Computed values

Calculations on TaMoGe₂Si₂ in I4₁md with PBE yield a near-Fermi-level density of states (DOS, window half-width ≈ 0.4 eV) of 0.314 states/eV per atom and a mixing energy relative to TaGeSi and MoGeSi in the I4mm structure of 14.06 meV per atom.

With PBEsol, we obtain for a neutral Pd-on-Ge antisite in Ca2Pd3Ge in R-3m (24-atom cell) a near-Fermi-level density of states (DOS, window half-width ≈ 0.4 eV) of 0.364 states/eV per atom.